Calculated properties

compound, space group, system, theory, remark, result
Y3IrAgAuIn3, P-6, -, r²SCAN, -, V_zz(Au) 32.1 ×10²¹ V/m²; EFG asymmetry (Au) 0.00; magnitude of the Au quadrupole coupling constant 425 MHz; highest Au NQR frequency 213 MHz
Ir(001)/α-cristobalite-structured SiO2(111), -, -, r2SCAN+rVV10 with HSE06 band edges, -, n-type barrier height 5.00 eV
Cu2CdSnTe3Se, Cm, -, GW (G₀W₀@HSE06), -, computed min. direct gap 0.84 eV
BaCaAlF7, P2/c, holes, HSE06 + SOC, "The holes are so heavy that they may hop rather than move in bands, which the calculation assumes", maximum S²σ/τ at room temperature 1.1 ×10¹⁰ W/(m K² s); maximum S²σ/τ at 600 K 0.77 ×10¹⁰ W/(m K² s); maximum S²σ/τ at 900 K 1.3 ×10¹⁰ W/(m K² s)
Na2IrH5 (sodium iridium hydride), Pnma, 193Ir Mössbauer spectrum, r²SCAN, -, Ir quadrupole splitting -4.54 mm/s; V_zz(Ir) -29.4 ×10²¹ V/m²; EFG asymmetry (Ir) 0.06
hexagonal Laves phase MgCo2, -, "neutral vacant Mg site, Mg-rich", r²SCAN, ends as Co on Mg's site beside a vacancy of Co, ΔE_f 1.93 eV
Ca2Ag3Au2 intermetallic, C2/m, -, r²SCAN, -, V_zz(Au) -23.8 ×10²¹ V/m²; EFG asymmetry (Au) 0.83
diamond-cubic Ge, -, substitutional Ru, HSE06, further charges may be stable, emission FWHM at room temperature for hole capture in charge state -1 0.26 eV
Ba2AuAt, R-3m, 197Au Mössbauer spectrum, r2SCAN+rVV10, -, Au quadrupole splitting -0.13 mm/s; V_zz(Au) -1.19 ×10²¹ V/m²; EFG asymmetry (Au) 0.00
La4OsPtBr2, P2/m, -, r2SCAN+rVV10, -, V_zz(Os) -16.2 ×10²¹ V/m²; EFG asymmetry (Os) 0.51; magnitude of the Os quadrupole coupling constant 336 MHz; highest Os NQR frequency 175 MHz
FePd6Bi intermetallic, Fm-3m, -, r2SCAN + SOC, -, orbital magnetic moment of iron with spins along [1 1 −1] 0.075 μB; orbital magnetic moment of palladium with spins along [1 1 −1] 0.020 μB; orbital magnetic moment of iron with spins along [1 −1 0] 0.061 μB
TiSnS2, P3m1, -, r2SCAN+rVV10, -, daylight transmittance of a 10 nm film 36 %
Gd3Os, Pnma, -, r²SCAN, -, V_zz(Os) 13.9 ×10²¹ V/m²; EFG asymmetry (Os) 0.13; magnitude of the Os quadrupole coupling constant 289 MHz; highest Os NQR frequency 145 MHz
V2CrIrN (vanadium chromium iridium nitride), P4/mmm, -, r2SCAN + SOC, -, V orbital moment for magnetization along the c axis -0.001 μB; Cr orbital moment for magnetization along the c axis 0.054 μB; Ir orbital moment for magnetization along the c axis 0.013 μB; orbital moment μ_L of Ir for spins parallel to the a axis 0.016 μB
RbInBr6 (rubidium indium bromide), P1, -, r2SCAN+rVV10 shifted to the HSE06 gap, -, reciprocal dispersive power 8.1
Mg6IrZn intermetallic, I4/mmm, 193Ir Mössbauer spectrum, r²SCAN, -, Ir quadrupole splitting -0.97 mm/s; V_zz(Ir) -6.27 ×10²¹ V/m²; EFG asymmetry (Ir) 0.00